{"formula": "TaRh3Si", "sg": "P63/mmc", "xc": "r2SCAN", "net magnetic moment [μB per atom]": 0.0}
{"formula": "Ga8Si", "sg": "P2221", "xc": "r2SCAN", "net magnetic moment [μB per atom]": 0.0}